Calculated properties

r2SCAN+SOC run on Ir3Zn7 (space group C2/m), (100) surface, t_film = 6.7 Å finished: electron work function = 4.78 eV
PBEsol run on SbScSe, slab cut parallel to the (110) plane, ~11 Å thick, indexed on the ordered crystal's axes finished: electron work function = 3.76 eV
HISS run on GeInLa3 (space group Fmmm), (110) surface, t_film = 8.7 Å finished: electron work function = 3.06 eV
HSE06 run on Mg3Pd4Al2 (space group P-3m1), (10-11) surface, 10.3 Å film finished: electron work function = 3.93 eV
PBEsol run on FeSi-type GaPd, (001) surface, t_film = 7.3 Å finished: electron work function = 4.57 eV
r²SCAN run on Pd5Zn4Al (space group P4/mmm), (110) surface, 8.8 Å film finished: electron work function = 4.74 eV
MVS run on GePt4Y, slab cut parallel to the (001) plane, approximately 14 Å thick, indexed in the ordered unit cell, with Sc on the outermost Y sites finished: electron work function = 4.22 eV
r2SCAN+SOC run on BaPtZnIn (space group R3m), (11-20) surface, 4.5 Å film finished: electron work function = 2.82 eV
HISS run on CoCu2Al4 (space group C2/m), (001) surface, 8.0 Å film finished: electron work function = 3.94 eV
SOGGA run on Ca3Si4Zn2 (space group C2/m), (010) surface, t_film = 8.2 Å finished: electron work function = 3.49 eV
PBEsol run on Bi2Li4Sr (space group R-3m), (10-10) surface, t_film = 4.1 Å (remark: doubtful) finished: electron work function = 2.82 eV
PBEsol run on In5Sn2Bi4 (space group P2/m), (100) surface, 8.3 Å film finished: electron work function = 3.89 eV
PBEsol run on Ca2Cu3Ge (space group P63/mmc), (10-10) surface, t_film = 4.6 Å finished: electron work function = 2.75 eV
PBEsol+D3(BJ) run on AsHgSbSn3 (space group P21/m), (100) surface, t_film = 8.7 Å finished: electron work function = 4.18 eV
r²SCAN run on Pd2SbSr (space group Pnma), (100) surface, t_film = 11.6 Å finished: electron work function = 4.16 eV
HSE06 run on AlCo6Ga5 (space group Cmmm), (010) surface, t_film = 6.0 Å finished: electron work function = 4.65 eV
v2-sregTM run on Hf2InMn (space group P4/mmm), (110) surface, t_film = 6.6 Å finished: electron work function = 4.46 eV
rev-vdW-DF2 run on Bi2Te3-type In2Te3, atomically thin sheet, 1-layer slab finished: electron work function = 5.57 eV
r²SCAN run on Mo4NbRu2Ti (space group R-3m), (11-20) surface, t_film = 6.6 Å finished: electron work function = 4.59 eV
PBEsol run on ordered ZrS1.5Se0.5, P_S (site 1 of 3) in a sheet, 1 in every 18 substituted finished: electron work function = 6.25 eV
r2SCAN+SOC run on AuBa2 (space group Fd-3m), (001) surface, t_film = 9.9 Å finished: electron work function = 2.43 eV
PBEsol run on Hf2Mg2Pt3 (space group R-3m), (10-11) surface, t_film = 3.9 Å finished: electron work function = 3.28 eV
LDA run on Ti2InN (space group P63/mmc), (10-10) surface, 7.9 Å film finished: electron work function = 3.61 eV
r2SCAN+SOC run on BiSc5 (space group Cmmm), (100) surface, t_film = 8.9 Å finished: electron work function = 3.13 eV